Calculated properties

At the DFT (r2SCAN) level, wurtzite AlN with Ca on 12.5% of the cation sites and Sn on 12.5% of the cation sites (stress-free, one quasi-random Al36Ca6Sn6N48 cell) (remark: the same calculation in HSE06 missed its lab check) shows a calculated VBM–CBM gap (counting any defect levels) of 1.52 eV. According to HSE06 on r2SCAN+rVV10 geometries, a monolayer of GeS isostructural with SnS (at +4% strain along the armchair axis with the other axis held, in a form with no polar shift, on the polar form's lattice) (remark: not checked against measurements) has a ΔE vs. the polar structure of 1060.03 meV per 4-atom cell. According to LAK on r2SCAN geometries, a Ga atom (bonded to 5 O; 3.48 Å from the defect) at an O vacancy holding two H (charge +2; as one H on metal and a hydroxyl; the missing O was bonded to 3 Ga; nearest metals Ga at 1.8 Å, Ga at 1.9 Å, Ga at 2.4 Å, Ga at 3.1 Å and Ga at 3.5 Å) in amorphous Ga2O3 (remark: such values missed their lab check; a learned potential made the glass) has a ⁷¹Ga QCC (C_Q) of -16.7 MHz. According to RPBE on r2SCAN+rVV10 geometries, a w-AlN(0001) capacitor with SrO-terminated SrRuO₃(001) electrodes under short-circuit boundary conditions (8 cation layers thick, cubic perovskite SrRuO₃ strained to match the film, single domain with abrupt interfaces) (remark: not checked against measurements; an electrode reconstructed; carriers spilled into the film in r2SCAN+rVV10, so barriers and fields reflect a pinned band edge, not the interface) has an E_z in the film (+z along the out-of-plane polarization) of -27.0 MV/cm. According to unimolecular rate theory on ωB97M(2)//PBE0-D3(BJ), gaseous WBr3 (10 Pa in N₂ carrier gas at 100 Pa) (remark: the same calculation in ωB97M-V missed its lab check on main-group rates; a ground state's spin is unsure) has an upper bound on the total one-step unimolecular decomposition rate constant, as log10(k/s⁻¹), at 100 °C of -36.9, an upper bound on the total one-step unimolecular decomposition rate constant, as log10(k/s⁻¹), at 200 °C of -26.5, an upper bound on the total one-step unimolecular decomposition rate constant, as log10(k/s⁻¹), at 300 °C of -19.7 and an upper bound on the total one-step unimolecular decomposition rate constant, as log10(k/s⁻¹), at 400 °C of -15.1. According to ωB97M-V/C-PCM//B3LYP-D4, the aqueous cleavage of the Ti-O bond of TiF3-OTi(OH)3 (a cluster model of TiO2) by HCl (3 further explicit waters, etchant at 1 mol/L, its parts already together, a path on which the metal first binds the new group) (remark: this method missed its lab check; includes the metal's uptake of water; the metal may hold too few waters; forms with a further bridge, which can be much lower, were left out) has a Gibbs energy change ΔG for forming the prereaction complex from the separated reactants at 25 °C of -19.9 kJ mol⁻¹, a Gibbs free energy of the first transition state (Ti-Cl bond formation) relative to the separated reactants at 25 °C of -13.8 kJ mol⁻¹, a relative free energy ΔG of IM1 at 25 °C (bond still intact, new ligand other than water at the metal centre, separated reactants taken as zero) of -38.1 kJ mol⁻¹, a ΔG(separated reactants → TS2) at 25 °C (H transfer) of -15.5 kJ mol⁻¹, a ΔG(separated reactants → Int2) at 25 °C, with the bond still intact and a new ligand other than water on the metal of -30.6 kJ mol⁻¹ and a free energy of the third transition state (Ti-O bond breaking) with respect to the isolated reactants at 25 °C of 19.7 kJ mol⁻¹. According to DFT (r2SCAN), Hf₀.₇₅Zr₀.₂₅O₂ in the polar orthorhombic phase (space group Pca2_1, No. 29) with uncompensated V_O on 1.56% of O sites (fully relaxed, one Hf₂₄Zr₈O₆₃ SQS, uniform switching through the tetragonal P4_2/nmc structure) (remark: not checked against measurements) has a switching barrier E_b of 70.7 meV per formula unit, an energy offset of the reversed-polarization state from the starting state, without dopant migration of 1.2 meV per formula unit and a P_s along c (ΔP/2) of 52.6 μC/cm². At the scalar-relativistic LDA level, the silicon–bromine neutral-atom pair in isolation (lowest-energy electronic solution found, classical scattering integral over the repulsive part of the pair potential, energy as E_CM) (remark: not checked against measurements) shows a transport cross-section σ_tr at E = 100 eV of 3.60 Å², a transport cross-section σ_tr at E = 300 eV of 2.03 Å², a transport cross-section σ_tr at E = 1000 eV of 1.01 Å² and a transport cross-section σ_tr at E = 3000 eV of 0.467 Å². At the optB88-vdW on rev-vdW-DF2 geometries level, an ordered monolayer of the alcohol C8H18O (R-OH → RO* + H*, R = octyl, H* on a surface anion) on bare (001) surface of the monoclinic polymorph of HfO₂ (remark: not checked against measurements; a small difference, which magnifies errors) shows an incremental reaction energy per added molecule (2.53 → 3.79 nm⁻², negative if exothermic) of -2.9 eV. According to PBEsol ΔSCF on HSE06 geometries, a Hf atom (bonded to 7 O at 2.04 to 2.29 Å; 2.5 Å from the defect's centre; 1.4 Å into the orthorhombic Hf0.5Zr0.5O2 from the interface) at an O vacancy (charge +2; 0.7 Å into the amorphous SiO2 from the interface) in a stack of o-phase Hf₀.₅Zr₀.₅O₂(100) on an amorphous SiO₂ layer (remark: atoms' shifts narrowly missed their lab check; one small model of the interface; the alloy is an ordered stand-in; atoms move off their sites; the frozen core made Hf's shifts 21% too large in test molecules) has a ΔE_B(Hf 4f) relative to the same atom in the defect-free system of 0.27 eV, a Hf 4f initial-state shift referenced to the same atom without the defect of 0.28 eV and a final-state (screening) contribution to the Hf 4f binding energy shift relative to the same atom in the defect-free structure of -0.01 eV. At the LAK level, Y₂ReC₂ [Pnma] (DFT-r2SCAN optimised structure, b_0 < a_0 < c_0) shows a ballistic conductance per unit area across the (111) plane of 0.300 ×10¹⁵ S/m². At the CCSD(T)//ωB97X-D3(BJ) level, the gas-phase DEA channel WO(OH) + e⁻ → WO⁻ + OH (remark: not checked against measurements) shows an E_th (thermochemical, 0 K) of 3.80 eV. According to hybrid DFT (HSE06), wurtzite AlN with Sr on 4.17% of the cation sites and Sn on 4.17% of the cation sites (stress-free, one quasi-random Al44Sr2Sn2N48 cell, single domain) (remark: not checked against measurements) has an elastic stiffness constant C11 of 363 GPa, an elastic stiffness constant C12 of 134 GPa, an elastic stiffness constant C13 of 110 GPa, an elastic stiffness constant C33 of 343 GPa and an elastic stiffness constant C44 of 108 GPa. According to r2SCAN-D4//ωB97X-D3(BJ), the gas-phase dissociative ionization e⁻ + Hdmae → NMe2⁺ + CH2CH2OH + 2 e⁻ (parent molecule: 2-dimethylaminoethanol) (remark: a ground state's spin is unsure; the ion is taken intact, though it has a lower isomer) has an E_th (thermochemical, 0 K) of 11.60 eV. According to LAK on r2SCAN geometries, a Zn atom (neighbours O at 1.85, 1.90 and 1.92 Å; nearest metal Zn at 2.72 Å; 1.73 Å from the defect) at an O vacancy (charge +2; the missing O was bonded to 2 In and 2 Zn; nearest metals Zn at 1.7 Å, In at 2.6 Å, Ga at 3.0 Å, Zn at 3.1 Å and Zn at 3.2 Å) in amorphous oxide with a metal composition of In:Ga:Zn = 1:1:2 (remark: such values missed their lab check; a learned potential made the glass; includes a lasting rearrangement of the glass) has a C_Q(⁶⁷Zn) of 58.9 MHz and a quadrupolar asymmetry parameter η_Q of 0.23. According to harmonic transition-state theory on rev-vdW-DF2, the reaction W(N(CH3)2)* → W(CH3NCH2)* + H* on Si-terminated tetragonal WSi2(112) (remark: this method missed its lab check on barriers; the barrier may be too low, as DFT didn't follow the whole path) has a log10 of the forward rate constant in s⁻¹ at 200 °C of 4.7, a log10 of the forward rate constant in s⁻¹ at 300 °C of 6.1, a log10 of the forward rate constant in s⁻¹ at 400 °C of 7.1 and a 300 °C reverse rate constant per site at unit coverages, log10(k/s⁻¹) of 5.2. At the r2SCAN+rVV10 level, a free-standing θ-Al₂O₃(010) slab (C2/m) with 7 cation layers (indices in the a, b, c = 11.8, 2.9, 5.6 Å setting, adsorbate-free) (remark: not checked against measurements; it may have no barrier to the lower form; only metastable) shows a tensile surface stress along the 5.61 Å in-plane lattice vector (compression negative) of -0.77 N/m, a surface stress perpendicular to the 5.61 Å cell edge (tensile positive) of -0.51 N/m and an absolute shear surface stress along the 5.61 Å lattice vector of 0.30 N/m. According to B3LYP-D4/C-PCM with no outer waters, [Ti(C₆H₄O₂)(OH)₂(H₂O)₂] in water (distorted octahedral, singlet, ligand bound by 2 phenolic O; ligand, in any protonation state: catecholate) has a bond distance d(O–H) for the H with the most positive atomic charge of 0.971 Å, a zero-point energy (ZPE) of 425.3 kJ mol⁻¹ and a co-ordination number of the titanium centre of 6. At the optB88-vdW//r2SCAN+rVV10 level, the reaction N-H* + Ru(EtCp)2 → N-Ru(EtCp)* + EtCpH (Ru(EtCp)2 = bis(ethylcyclopentadienyl)ruthenium) at a full inhibitor layer of trichloro(propyl)silane (bound by Si(nPr)Cl3 + H* → SiC3H7Cl2* + HCl; 2.6 per nm²) on amorphous Si₃N₄ with surface densities of 4.3 NH₂ and 4.3 NH per nm² (A = 1.16 nm² per cell) (remark: not checked against measurements; a higher saddle may lie on the way; its edge-sharing tetrahedra may be unusually reactive; one patch of a glass that a learned potential made; the slab has a lower form) shows a transition-state energy relative to the separated reactants of 2.89 eV, an activation barrier relative to the adsorbed state of 4.07 eV and a TS energy on the inhibited surface relative to that on the uninhibited surface, each at its best site of 1.59 eV. At the HISS level, the B-H pair (B_Si–Hᵢ) in low quartz (silicon(IV) oxide) (μ_tot(q = +1) = 1 μB, μ_tot(q = 0) = 0 μB) (remark: one vibration describes it poorly; such values missed their lab check) shows an effective vibrational quantum ħΩ at charge +1 along the generalized coordinate Q between charge states +1 and 0 of 42 meV, a S (q = 0, from the q = +1 geometry) of 60, an effective vibrational quantum ħΩ at charge 0 along the generalized coordinate Q between charge states +1 and 0 of 33 meV and a PL band width W(0 K) for electron capture by the +1 state of 0.63 eV. According to hybrid DFT (HSE06), C replacing In (CIn) in zinc-blende indium monophosphide (chemical potentials referenced to the elemental phases) (remark: not checked against measurements) has a defect formation energy at mid-gap of 4.85 eV, a lowest-formation-energy charge state at midgap of 1 e, a formation energy at the VBM for charge state +1 of 4.14 eV, a formation energy at the VBM for charge state 0 of 5.17 eV and a formation energy at the VBM for charge state -1 of 6.49 eV. At the HSE06 on r2SCAN geometries level, an O atom (bonded to 1 Ga and 3 Zn; to 1 Ga and 2 Zn without the defect; 3.57 Å from the defect) at an O vacancy holding one H (charge +1; as H on metal; the missing O was bonded to 2 Ga and 1 Zn; nearest metals Zn at 2.0 Å, Ga at 2.5 Å, Ga at 3.3 Å, In at 3.6 Å and In at 3.7 Å) in InGaZnO₄ (amorphous, low density, 4.75 g/cm³) (remark: such values missed their lab check; a learned potential made the glass; includes a lasting rearrangement of the glass; the sign means little, as η is near 1) shows a C_Q(¹⁷O) of 3.81 MHz. At the transition-state theory on optB88-vdW//r2SCAN+rVV10 level, the reaction HfCl4 → HfCl3* + Cl* on clean (001) surface of C54-TiSi₂ (at a gas pressure of 10 Pa, in a 1.57 nm² simulation cell) (remark: r2SCAN+rVV10 missed its lab check on sticking probabilities; an unconfirmed saddle; other bonds change too; the product can fall back, so it assumes a further step that takes 1 s; the product is barely a minimum; the saddle may be that of another motion; the slab has a lower form; with estimated vibrations) shows a log₁₀ of the net reaction rate per surface site (s⁻¹) at 150 °C, side reactions ignored of -0.6, a log₁₀ of the net reaction rate per surface site (s⁻¹) at 250 °C, side reactions ignored of -0.4, a log₁₀ of the net reaction rate per surface site (s⁻¹) at 350 °C, side reactions ignored of -0.3 and a log₁₀ of the net reaction rate per surface site (s⁻¹) at 450 °C, side reactions ignored of -0.2. According to CCSD(T) with measured sublimation enthalpies and rev-vdW-DF2's formation energy of the solid, the reaction 3 Al(C2H5)3(g) + IrF6(g) → IrAl(s) + 2 AlF3(g) + 9 C2H4(g) + 9/2 H2(g) has a ΔH_298K for the reaction of -10.77 eV.